DFT results

| formula | space group | case | functional | remark | formation energy E_f [eV] |
|---|---|---|---|---|---|
| demicheleite-(I) (bismuth sulfide iodide) | Pnma, No. 62 | neutral Bi-on-S antisite (Bi_S), 24-atom supercell, referenced to the pure elements | r2SCAN+D3(BJ) | - | 2.11 |
| MnBi2Se2Te2 | P1, No. 1 | neutral missing Se atom (v_Se) (next to 3 Bi), 28-atom supercell, referenced to the pure elements | rVV10 | - | 1.59 |
| Fe7Ni | Cmmm | neutral Ni vacancy, 32-atom cell, Ni-rich | PBEsol | - | 1.96 |
| rock-salt scandium monoarsenide | Fm-3m, No. 225 | neutral missing Sc atom (v_Sc), in the scandium-rich limit, using a cell of 32 atoms | r²SCAN | - | 5.81 |
| Sc2In2AlN5 | Imm2 | neutral Sc vacancy (site 2 of 2), 30-atom cell, from the pure elements | PBEsol | - | 9.02 |
| Hf2Zr2CN2 | R3m, No. 160 | neutral missing Hf atom (v_Hf) (6-fold site), 28-atom supercell, referenced to the pure elements | WC | doubtful: it includes the strain energy of another functional's geometry | 5.81 |
| Ni3TeO6 (trinickel tellurate) | R3, No. 146 | neutral O self-interstitial (O_i), 40-atom supercell, referenced to the pure elements | PBEsol | - | 2.38 |
| Ga3AlO6 | Cm, No. 8 | neutral missing O atom (v_O) (site 6 of 6), 30-atom supercell, referenced to the pure elements | PBEsol | - | 4.98 |
| Ni3IrGe2Si2 | I4mm | neutral Ir-on-Ni antisite (next to 4 Ge and 2 Si), 32-atom cell, from the pure elements | PET-OMat-S (machine-learned potential) | - | 0.16 |
| Ge (germanium) | I41/amd, No. 141 | neutral O in an interstitial position (O_i), in-plane strain: +0.5% biaxial, plane: (001), cell size: 32 atoms, μ_i = μ_i(pure element) | PBEsol | - | -1.31 |
| Ba2ZnGe2O7 | P-421m | neutral O vacancy (next to 1 Ge), 24-atom cell, from the pure elements | SevenNet-0+D3(BJ) (machine-learned potential) | - | 3.68 |
| La2O3 (lanthanum(III) oxide) | P6/mmm, No. 191 | neutral missing La atom (v_La), in the oxygen-rich limit, using a cell of 30 atoms | PBE | doubtful | 2.15 |
| Bi2Sb4Te9 | - | neutral missing Sb atom (v_Sb) (site 1 of 4) in a sheet, 30-atom supercell, referenced to the pure elements | r²SCAN | - | 2.03 |
| B2 PdCu | - | neutral Pd-on-Cu antisite (Pd_Cu), in the copper-rich limit, using a cell of 32 atoms | r²SCAN | - | 0.89 |
| B4SbP3 | P-43m, No. 215 | neutral P-on-B antisite (P_B), 32-atom supercell, referenced to the pure elements | PBE | - | 2.77 |
| Zn2TiO4 (dizinc titanate) | P4322, No. 95 | neutral missing Zn atom (v_Zn) (6-fold site), 28-atom supercell, referenced to the pure elements | r²SCAN | - | 5.89 |
| TaMoS3Te | P3m1, No. 156 | neutral Ta self-interstitial (Ta_i), 24-atom supercell, referenced to the pure elements | optB88-vdW | doubtful: it includes the strain energy of another functional's geometry | -0.04 |
| Sc4COCl4 | - | neutral C-on-Cl antisite (site 1 of 2) in a sheet, 20-atom cell, from the pure elements | PW91 | doubtful: it includes the strain energy of another functional's geometry | 5.17 |
| ScInAl2O6 | R3 | neutral Al-on-In antisite, 40-atom cell, from the pure elements | PBEsol | - | -3.16 |
| ZnInAlO4 | Imma, No. 74 | neutral Zn-on-Al antisite (Zn_Al), 28-atom supercell, referenced to the pure elements | PBEsol | - | 5.59 |
| Bi2SbTe3 | P3m1, No. 156 | neutral missing Te atom (v_Te) (site 3 of 6), 36-atom supercell, referenced to the pure elements | PET-OMat-S+D3(BJ) (machine-learned potential) | - | 1.55 |
| GaAl2PAs2 | Pm, No. 6 | neutral H in an interstitial position (H_i), 24-atom supercell, referenced to the pure elements | PBE | - | 1.68 |
| Y2ScAlN4 | P2/m, No. 10 | neutral Al-on-Y antisite (Al_Y) (site 1 of 2), 32-atom supercell, referenced to the pure elements | AM05 | doubtful: it includes the strain energy of another functional's geometry | 1.92 |
| TaNb3AsP3 | Pmm2, No. 25 | neutral Ta-on-Nb antisite (Ta_Nb) (next to 2 As and 4 P), 32-atom supercell, referenced to the pure elements | PBE | - | 0.21 |
| Ti7NiSi8 | Cm, No. 8 | neutral missing Si atom (v_Si) (site 6 of 6), 32-atom supercell, referenced to the pure elements | LAK | doubtful: it includes the strain energy of another functional's geometry | 2.03 |
| ScCu2AlO4 | C2/m, No. 12 | neutral Sc-on-Al antisite (Sc_Al), 32-atom supercell, referenced to the pure elements | PET-OMAD-S (machine-learned potential) | - | -1.39 |
| GeSe2 (germanium(IV) selenide) | I-42d, No. 122 | neutral missing Ge atom (v_Ge), in the selenium-rich limit, using a cell of 24 atoms | vdW-DF-cx | doubtful: it includes the strain energy of another functional's geometry | 2.03 |
| LiSiNO | Pca21 | neutral Li-on-Si antisite, 32-atom cell, from the pure elements | PBE | - | 8.47 |
| BeZnO2 | I-42d, No. 122 | neutral missing O atom (v_O), 32-atom supercell, referenced to the pure elements | LDA | doubtful: it includes the strain energy of another functional's geometry | 5.47 |
| MgBe2As2 | P-3m1, No. 164 | neutral Be-on-Mg antisite (Be_Mg), 45-atom supercell, referenced to the pure elements | PET-OMat-S (machine-learned potential) | - | 1.74 |
| PbFCl-type CaFBr | - | neutral missing Br atom (v_Br), 24-atom supercell, referenced to the pure elements | MACE-MPA-0 (machine-learned potential) | doubtful: it relaxed to a cell whose proportions differ from the given one's by over 8% | 3.51 |
| Ge2SbAsTe5 | P3m1 | neutral Te vacancy (next to 3 Sb), 36-atom cell, from the pure elements | optB88-vdW | doubtful: it includes the strain energy of another functional's geometry | 1.19 |